the reaction CH3* → CH2* + H* on Al-terminated RuAl(100) precovered with 7.4 CH3 per nm², 1.07 nm² cell by r2SCAN+rVV10//rev-vdW-DF2 (remark: not checked against measurements; the layer rearranges into a higher form than its reference, and a lower one may exist) -> reaction energy with each species adsorbed separately 0.24 eV